initially bare Ge(100), with buckled dimers (p(2×2)), then modified (added F: 6.3 per nm²), recoil ejection of GeF from the surface, kick along the outward normal to the group GeF as a whole, which has 3 Ge-Ge bonds to the surface and whose Ge lies 1.64 Å below the highest atom, 1.28 nm² cell at 0 K, one trajectory after a recoil of 6.209 eV
functional: r²SCAN molecular dynamics
m(GeF) within the atomic spheres at t = 155.4 fs: 0.15 Bohr magnetons
m(GeF) within the atomic spheres at t = 191.36 fs: 0.24 Bohr magnetons